Calculations on orthorhombic Au$_5$Sb$_2$Sr (Immm, orthorhombic) with r2SCAN yield an interband ε2 (3 eV) of 11 and an interband ε2 (5 eV) of 5.6.
With r2SCAN, we obtain for HfTiGe4 (Amm2) an interband ε2 (3 eV) of 23 and an interband ε2 (5 eV) of 15.
Calculations on monoclinic AuCa$_2$Pt (P2$_1$/m, monoclinic) with r2SCAN yield an interband ε2 (3 eV) of 13 and an interband ε2 (5 eV) of 4.6.
With r2SCAN, we obtain for hexagonal AgBaMg (P-62m, hexagonal) an interband ε2 (0.5 eV) of 88, an interband ε2 (0.75 eV) of 48, an interband ε2 (1 eV) of 28, an interband ε2 (1.25 eV) of 14, an interband ε2 (1.5 eV) of 17 and an interband ε2 (2 eV) of 11.
Calculations on orthorhombic B$_2$CeNi$_5$ (Immm, orthorhombic) with r2SCAN yield an interband ε2 (0.5 eV) of 59, an interband ε2 (0.75 eV) of 46, an interband ε2 (1 eV) of 53, an interband ε2 (1.25 eV) of 46, an interband ε2 (1.5 eV) of 38 and an interband ε2 (2 eV) of 30.
With r2SCAN, we obtain for Y2RuIrGe2 (Pmc21) an interband ε2 (0.5 eV) of 43, an interband ε2 (0.75 eV) of 29, an interband ε2 (1 eV) of 23, an interband ε2 (1.25 eV) of 24, an interband ε2 (1.5 eV) of 22 and an interband ε2 (2 eV) of 15.
Calculations on orthorhombic AlCo$_2$Nd$_2$ (Immm, orthorhombic) with r2SCAN yield an interband ε2 (0.5 eV) of 45, an interband ε2 (0.75 eV) of 39, an interband ε2 (1 eV) of 39, an interband ε2 (1.25 eV) of 34, an interband ε2 (1.5 eV) of 28 and an interband ε2 (2 eV) of 19.
With r2SCAN, we obtain for tetragonal yttrium dicarbide an interband ε2 (3 eV) of 0.11 and an interband ε2 (5 eV) of 2.5.
With r2SCAN, we obtain for tetragonal Al$_{14}$Ru (P4$_2$/mnm, tetragonal) an interband ε2 (3 eV) of 16 and an interband ε2 (5 eV) of 4.0.
Calculations on monoclinic GeP$_2$Sc$_6$Te$_3$ (C2/m, monoclinic) with r2SCAN yield an interband ε2 (3 eV) of 9.9 and an interband ε2 (5 eV) of 8.8.
With r2SCAN, we obtain for tetragonal Al$_8$IrSc$_2$ (P4/mmm, tetragonal) an interband ε2 (0.5 eV) of 33, an interband ε2 (0.75 eV) of 26, an interband ε2 (1 eV) of 26, an interband ε2 (1.25 eV) of 35, an interband ε2 (1.5 eV) of 26 and an interband ε2 (2 eV) of 26.
With r2SCAN, we obtain for rhombohedral AgAuMg$_4$Rh$_2$ (R-3m, rhombohedral) an interband ε2 (3 eV) of 11 and an interband ε2 (5 eV) of 3.2.
Calculations on cubic CoInPtZr (F-43m, cubic) with r2SCAN yield an interband ε2 (0.5 eV) of 5.1, an interband ε2 (0.75 eV) of 4.9, an interband ε2 (1 eV) of 18, an interband ε2 (1.25 eV) of 27, an interband ε2 (1.5 eV) of 20 and an interband ε2 (2 eV) of 17.
Calculations on tetragonal B$_{12}$CaLa (P4/mmm, tetragonal) with r2SCAN yield an interband ε2 (3 eV) of 5.6 and an interband ε2 (5 eV) of 8.9.
Calculations on rhombohedral CaGe$_2$Mg$_2$Pd$_2$ (R-3m, rhombohedral) with r2SCAN yield an interband ε2 (3 eV) of 13 and an interband ε2 (5 eV) of 6.5.
Calculations on TiTa2NbC4 (P2/m) with r2SCAN yield an interband ε2 (3 eV) of 8.0 and an interband ε2 (5 eV) of 12.
With r2SCAN, we obtain for hexagonal AlRhY (P-62m, hexagonal) an interband ε2 (0.5 eV) of 76, an interband ε2 (0.75 eV) of 63, an interband ε2 (1 eV) of 37, an interband ε2 (1.25 eV) of 32, an interband ε2 (1.5 eV) of 21 and an interband ε2 (2 eV) of 15.
With r²SCAN+rVV10, we obtain for rhombohedral Ba$_2$GaIr (R3m, rhombohedral) an interband ε2 (3 eV) of 6.8 and an interband ε2 (5 eV) of 3.3.
With r2SCAN, we obtain for orthorhombic CoScZr$_2$ (Pnma, orthorhombic) an interband ε2 (0.5 eV) of 72, an interband ε2 (0.75 eV) of 51, an interband ε2 (1 eV) of 43, an interband ε2 (1.25 eV) of 35, an interband ε2 (1.5 eV) of 31 and an interband ε2 (2 eV) of 24.
Calculations on tetragonal As$_5$Y$_4$Zr (I4/m, tetragonal) with r2SCAN yield an interband ε2 (0.5 eV) of 7.1, an interband ε2 (0.75 eV) of 3.4, an interband ε2 (1 eV) of 4.3, an interband ε2 (1.25 eV) of 6.4, an interband ε2 (1.5 eV) of 6.9 and an interband ε2 (2 eV) of 10.
Calculations on trigonal Co$_2$Ge$_2$MgY (P-3m1, trigonal) with r2SCAN yield an interband ε2 (3 eV) of 7.2 and an interband ε2 (5 eV) of 8.7.
Calculations on La2MgAg4Ga3 (P-4m2) with r2SCAN yield an interband ε2 (3 eV) of 9.0 and an interband ε2 (5 eV) of 6.5.
With r2SCAN, we obtain for orthorhombic CuY$_3$Zn$_2$ (Cmmm, orthorhombic) an interband ε2 (3 eV) of 11 and an interband ε2 (5 eV) of 5.6.
Calculations on tetragonal Ce$_2$N$_2$Ni (I4/mmm, tetragonal) with r2SCAN yield an interband ε2 (3 eV) of 6.5 and an interband ε2 (5 eV) of 7.1.